Within r2SCAN, Li3Cu2SbO6 (C2/c) is found to have a harmonic ρc_v(298 K) from r2SCAN of 3.35 MJ/(m³·K).